| Formula | Space group | System | Theory | Remark | Result |
|---|---|---|---|---|---|
| bare hexagonal La2O3(0001) | - | O atom (bonded to C, and to 2 La of the surface) of intact adsorbed HCOOH, coverage 0.83 per nm² | r2SCAN ΔSCF on r2SCAN+rVV10 geometries | not checked against measurements; at best metastable, as a reacted form is lower; a bond of the surface opens; a little less sure, as it converged slowly | core-level O 1s binding-energy shift (relative to O bonded to C in gaseous HCOOH) -3.72 eV; final-state (screening) part of the O 1s shift (relative to O bonded to C in gaseous HCOOH) -2.32 eV |
| W | Im3̄m | ordered substitutional alloy with Ga occupying 1/16 of the W sites, neutral W15Ga cell of symmetry Pm-3m, in tension along [100], other stresses relaxed | r2SCAN | - | true tensile stress (at 1% tensile strain) 3.82 GPa; true tensile stress (at 2.5% tensile strain) 9.01 GPa; true tensile stress (at 5% tensile strain) 16.4 GPa; true tensile stress (at 7.5% tensile strain) 21.5 GPa; true tensile stress (at 10% tensile strain) 24.3 GPa; true tensile stress (at 12.5% tensile strain) 25.7 GPa |
| gaseous SiF2ClBr | - | name: bromochlorodifluorosilane | G0W0@ωB97X-D3(BJ)//ωB97X-D3(BJ) | - | binding energy of occupied level 7 (counted from the highest, with levels of like energy grouped) 16.7 eV; binding energy of occupied level 8 (counted from the highest, with levels of like energy grouped) 17.6 eV; binding energy of occupied level 9 (counted from the highest, with levels of like energy grouped) 18.4 eV |
| isolated Zn adatom on Cl-terminated Si(100)-(2×1) (one Cl per dimer atom) | - | - | transition-state theory on rev-vdW-DF2 with r2SCAN+rVV10's prefactor | the same calculation in r2SCAN+rVV10 missed its lab check on barriers; it may desorb before it hops | rate per path of hopping in the easiest direction (25 °C) 260000 s⁻¹; rate per path of hopping in the easiest direction (100 °C) 6.9e+06 s⁻¹; rate per path of hopping in the easiest direction (250 °C) 2.9e+08 s⁻¹; rate per path of hopping in the easiest direction (400 °C) 2.3e+09 s⁻¹ |
| IrSi | Pnma | K_Si, rich limits set by the pure elements or spontaneous vacancies, ignoring other compounds | r2SCAN | not checked against measurements; may not be converged with the cell's size | solution energy (Ir-rich, K from bulk K) 4.63 eV; solution energy (Si-rich, K from bulk K) 6.10 eV |
| step SiH₄* + F* -> SiH₃* + HF* on Si-terminated tetragonal WSi₂(112) at 16.9 F per nm² precoverage | - | 1.24 nm² cell | harmonic transition-state theory on RPBE//rev-vdW-DF2 | the surface itself rearranges; the layer rearranges into a lower form than its reference; the layer has a lower arrangement that the search missed; the layer rearranges into a higher form than its reference, and a lower one may exist; may include a further rebuilding of the surface | log10 of the forward rate constant in s⁻¹ (200 °C, per site at unit coverages) -21.4; log10 of the forward rate constant in s⁻¹ (300 °C, per site at unit coverages) -15.7; log10 of the forward rate constant in s⁻¹ (400 °C, per site at unit coverages) -11.8 |
| c-BN | - | Mg_B, in its lowest form at each charge | r2SCAN | not checked against measurements | isotropic principal value of the elastic dipole (positive if it expands the crystal) (charge -1, Fermi level at the valence band top) 25.0 eV |
| adsorbate-free Mo(110) | - | band of the rock of CH3 bonded to three Mo (the higher in wavenumber of 2 such; one mode per cell) at the reacting site after the step InMe3 → InMe2* + Me*, 1.1 nm² cell | rev-vdW-DF2 | such values missed their lab check in r2SCAN+rVV10; the product may have lower forms | harmonic wavenumber 554 cm-1 |
| O vacancy near the interface of an amorphous SiO₂ layer on a MoS₂ monolayer | - | 2.5 Å into the amorphous SiO2 from interface 1, total charge 0, reaction: Si-Si + HCl → Si-Cl + H-Si | HSE06+D3(BJ) | one path at one site in one model; not checked against measurements | energy of the initial state relative to the neutral site alone and HCl in the gas -0.62 eV; energy of the transition state relative to the neutral site alone and HCl in the gas 0.34 eV; energy of the final state relative to the neutral site alone and HCl in the gas -2.64 eV |
| a-InGaZnO (In:Ga:Zn = 5:1:3) | - | In atom (bonded to 4 O; to 5 O without the defect; 2.02 Å from the defect) at an O vacancy (charge 0; the missing O was bonded to 2 In and 2 Zn; nearest metals Zn at 1.6 Å, Zn at 1.7 Å, In at 2.0 Å, In at 2.3 Å and Ga at 3.3 Å) | LAK on r2SCAN geometries | such values missed their lab check, which had only other elements; a learned potential made the glass; the structure isn't a minimum in HSE06 | quadrupole coupling C_Q of ¹¹⁵In 195 MHz |
| SrF₂(111) | - | reaction Sr(OiPr)* + F* + iPrOH(g) → Sr(OiPr)2* + HF(g) at a top Sr atom (originally bonded to 7 F), 1.29 nm² cell | r2SCAN+rVV10 | not checked against measurements | reaction energy of the ligand's uptake 0.70 eV |
| non-crystalline HfO₂ on top of a single WS₂ monolayer | - | O atom (bonded to 3 Hf at 2.04 to 2.51 Å; 1.9 Å from the defect's centre; 2.8 Å into the amorphous HfO2 from the interface) at an O vacancy (charge +2; 2.1 Å into the amorphous HfO2 from the interface) in a stack | r2SCAN ΔSCF on HSE06+D3(BJ) geometries | atoms' shifts narrowly missed their lab check; one small model of the interface; includes a wider rearrangement of the stack | core-level O 1s binding-energy shift (relative to the same atom without the defect) 0.53 eV |
| interfacial Ni in the Ir(111)/SiO₂(0001) coincidence interface (crystalline SiO₂, α-quartz structure, O-terminated) | - | most stable interstitial site, one solute atom per 0.83 nm², matched at 13:4 surface cells, rotated by 13.9°, SiO2 strained by -0.4% and -0.4% | r2SCAN | not checked against measurements; an idealized interface, with no sites tried inside the SiO2; the partner has distorted; may depend strongly on the coverage | segregation energy from a substitutional site in bulk Ir (negative if bound) -1.31 eV |
| reaction NiCp(NO)* → Ni(NO)* + (Cp)* on Ni/Si-terminated NiSi(010) (axes b < a < c) | - | - | rev-vdW-DF2 | this method puts whole depositions too far uphill | reaction energy (each species adsorbed separately) -0.49 eV |
| a-InGaZnO (In:Ga:Zn = 1:3:6) | - | Zn atom (bonded to 4 O; 3.28 Å from the defect) at an O vacancy with one H 4.0 Å away (charge -1; as H on metal; the missing O was bonded to 2 Ga and 2 Zn; the metals nearest to the vacant site are Ga at 1.3 Å, Zn at 1.8 Å, Zn at 2.0 Å, Zn at 3.1 Å and Ga at 3.6 Å) | LAK on r2SCAN geometries | such values missed their lab check; a learned potential made the glass; metals trap two of the electrons, and in HSE06 such forms are almost never as stable as charge +1; includes a lasting rearrangement of the glass | quadrupole coupling C_Q of ⁶⁷Zn 10.2 MHz |
| aqueous [Pt(C₂H₈N₂)₂]²⁺ ion | - | square planar, singlet, ligand bound by 4 amine N; ligand, in any protonation state: ethylenediamine | ωB97M-V/SMD//B3LYP-D4 with 12 explicit outer waters | - | total intrinsic atomic orbital charge on the outer waters 0.20 e |
| gaseous AsOBr2 | - | name: dibromooxoarsenic | binary-encounter-Bethe (BEB) theory on G0W0 levels//ωB97X-D3(BJ) | not checked against measurements | total electron-impact ionization cross section at 12 eV 0.367 Å²; total electron-impact ionization cross section at 15 eV 2.27 Å²; total electron-impact ionization cross section at 20 eV 5.47 Å²; total electron-impact ionization cross section at 30 eV 9.56 Å²; total electron-impact ionization cross section at 50 eV 12.7 Å²; total electron-impact ionization cross section at 70 eV 13.1 Å² |
| (0001) face of wurtzite-structure ZnO after hydroxylation, carrying 5.6 OH bridges per nm² | - | adsorbed product of the step O-ZnEt* + H2O2 → O-Zn(OEt)* + H2O (earlier: ZnEt2 binds at O-H and loses Et as C2H6), coverage 0.92 per nm² | r2SCAN on r2SCAN+rVV10 geometries | the slab has an unscreened polarization field; the product may have lower forms | shift of the vacuum level by the adsorbate (relative to the adsorbate-free surface) 1.39 eV |
| OH-terminated α-cristobalite SiO₂(101) with 4.9 OH nm⁻² as single silanols | - | reaction O-H* + Al(OMe)3 → O-Al(OMe)2* + MeOH (first ligand exchange), 1.63 nm² cell | transition-state theory on rev-vdW-DF2//r2SCAN+rVV10 | r2SCAN+rVV10 missed its lab check on barriers; the products lie above the transition state | log10 of the rate constant of crossing the barrier in s⁻¹ (from the adsorbed state, 100 °C) 11.0; log10 of the rate constant of crossing the barrier in s⁻¹ (from the adsorbed state, 200 °C) 11.0; log10 of the rate constant of crossing the barrier in s⁻¹ (from the adsorbed state, 300 °C) 11.0; log10 of the rate constant of crossing the barrier in s⁻¹ (from the adsorbed state, 400 °C) 11.1 |
| glassy InGaZnO₄ | - | reaction Zn-O + CH3OH → Zn-OCH3 + H-O of one molecule with one Zn-O bond, at one 1.99 Å bond picked as typical, with the attacked Zn bonded to 5 O, and the leaving O to 3 Zn and 1 Ga at angles of 101°, 105° and 132° to the bond, in the product | r2SCAN+rVV10 | a learned potential made the glass; other bonds change too | Bader charge of the attacked Zn 1.31 e; Bader charge of the leaving O -1.26 e; Bader charge of the molecule's O -1.20 e; Bader charge of the transferred H 0.63 e |
| Co(CO)₂* on CoSi₂(111) (Si-terminated) with 2.7 Co per nm² pre-adsorbed | - | 1.12 nm² cell | optB88-vdW//rev-vdW-DF2 | the same calculation in rev-vdW-DF2 missed its lab check on clean surfaces; the program warned about an electronic state | formation energy (against Co(s), CH4(g), H2O(g) and H2(g)) 2.12 eV; change in adsorption energy from the clean surface (positive if weaker) 0.06 eV |
| RhAl | Pm-3m | Ta migration by the vacancy mechanism, on Rh's site, paired with a vacancy of Rh | r2SCAN | - | Bader charge of Ta (at the transition state) -0.88 e; magnetic moment of Ta (at the transition state) 0.97 μB; relaxation volume (at the transition state) 9.7 Å³; shortest Ta-Al distance (at the transition state) 2.57 Å; shortest Ta-Rh distance (at the transition state) 2.93 Å |
| substoichiometric antipolar Pbca ZrO₂ missing 3.12% of its oxygen atoms, with the vacancies uncompensated | - | clamped to the polar phase's (001) plane at -2% biaxial strain, in its own lowest orientation, Zr32O62 cell | HSE06 on r2SCAN+rVV10 geometries | not checked against measurements | energy relative to the polar Pca21 film -31.8 meV per formula unit |
| surface reaction AlH(CH₃)₂(a) → AlH(CH₃)(a) + CH₃(a) on Al-terminated Al₃Ti(110) with Cl preadsorbed at 10.0 atoms nm⁻² | - | 1.4 nm² cell | RPBE//rev-vdW-DF2 | the layer has a lower arrangement that the search missed; the surface itself rearranges; may include a further rebuilding of the surface; only an estimate, as no saddle converged; it binds differently on the clean surface; the clean surface's value is doubtful | energy of the transition state less that on the clean surface, both relative to the gas 1.77 eV |
| wurtzite AlN | P6₃mc | Ca_Al–Be_Al center, charge -1, spin 1/2, about C1 symmetry, nucleus: Al with 4 N at 1.88 to 1.90 Å, 4.35 Å from the atom with the most spin | DD-PBE0 on HSE06 geometries | - | quadrupole coupling eQVzz/h of ²⁷Al 1.93 MHz; net spin on the atom (in its Voronoi cell) 0.010 electrons |
| diamond-cubic Ge | - | W_Ge, at the measured lattice, charge -1, spin 1/2, about D2d symmetry, nucleus: Ge with 1 W at 2.45 Å and 3 Ge at 2.45 to 2.46 Å, 2.45 Å from the atom with the most spin, mean of 4 alike | DD-PBE0 on HSE06 geometries | - | net spin on the atom (in its Voronoi cell) 0.013 electrons |
| c-Ge (Fd-3m) containing 1.4×10²¹ Cd atoms per cm³ on lattice sites (3.12 at.%) | - | periodic array of neutral dopants, at the undoped r2SCAN lattice, no spin-orbit coupling, conduction band edge taken at L | HSE06 on r2SCAN geometries | this method missed its lab check; the band edge that is followed isn't the host's outermost in this method | calculated change in the band gap (undoped host with as many holes in jellium) -0.034 eV |
| first transition state in the aqueous oxidation of the Si-Si bond of Si(OH)3-SiH2PH2 (a cluster model of phosphorus-doped silicon) by H2O2 | - | 3 further explicit waters, etchant at 1 mol/L, multistep oxidation; at this point: Si-O forms and H transfer | ωB97M-V/SMD//B3LYP-D4 | - | Si-Si Wiberg bond order (bond to the leaving group) 0.86; intrinsic atomic orbital charge on the central Si 1.52 e; intrinsic atomic orbital charge on the leaving Si 0.27 e; Si-O Wiberg bond order (forming bond) 0.36 |
| amorphous Y2O3 | - | reaction Y-O + H2 → Y-H + H-O of one molecule with one Y-O bond, lowest found in a search over such bonds | rev-vdW-DF2 on r2SCAN+rVV10 geometries | the same calculation in r2SCAN+rVV10 missed its lab check on reaction energies; a learned potential made the glass; the search is unsure in glasses with a metal; the attacked bond doesn't fully break | reaction energy (from the free gas and the empty glass, negative if favourable) 0.02 eV |
| C on O's site with added H near the interface of amorphous HfO2 on amorphous InGaZn4O7 | - | 0.2 Å into the amorphous HfO2 from interface 1 | HISS | one site in one model; its depth differs with its charge; not checked against measurements | binding energy (positive if bound) relative to a free H atom (charge -1 before and after) 3.80 eV |
| single Ag interstitial in amorphous sp² BN | - | mean over cells' lowest sites | DD-PBE0 on r2SCAN geometries | not checked against measurements; the glass is a bond-switching model; the guest binds to a flaw of the glass in some cells; a charge between them is left out, as it didn't stay on the guest | transition level above valence band (+1/-1) 2.85 eV |
| a bilayer of WSiGeN4 (N-Ge-N-W-N-Si-N from the bottom) on WSiGeN4 (N-Si-N-W-N-Ge-N from the bottom) in AbBcBbA BaAcAaB stacking | - | sites lettered from the bottom, anions in capitals | r2SCAN+rVV10 | not checked against measurements | interlayer spacing between the facing atomic planes 2.779 Å; interlayer shear mode of rigid layers 20.0 cm-1; interlayer breathing mode of rigid layers 30.0 cm-1 |